1. MoOI₃* dissociation to MoOI₂* + I* at the (110) surface of molybdenum: RPBE//rev-vdW-DF2 (remark: this method puts whole depositions too far uphill) reaction energy for separately adsorbed reactants and products -0.32 eV
2. amorphous SiO2 with 4.1 OH per nm², reaction O-H* + SiMe3(NHSiMe3) → O-SiMe3* + SiMe3(NH2) (SiMe3(NHSiMe3) = hexamethyldisilazane), 1.45 nm² cell: r2SCAN+rVV10 (remark: not checked against measurements; one patch of a glass that a learned potential made; the reference surface relaxed to a lower form; the slab has a lower form) reaction energy to the adsorbed products, relative to the separated reactants -1.44 eV, E(separated products) − E(separated reactants) -0.79 eV, by-product desorption energy 0.65 eV
3. reaction Ru(cymene)* → Ru* + cymene* on Ru(0001), cymene: p-cymene: optB88-vdW//rev-vdW-DF2 (remark: this method puts whole depositions too far uphill) reaction energy for separately adsorbed reactants and products -0.08 eV
4. the reaction SiCl3I* → SiCl3* + I* on Co/Si-terminated CoSi(100): optB88-vdW//rev-vdW-DF2 (remark: not checked against measurements) reaction energy for separately adsorbed reactants and products -1.38 eV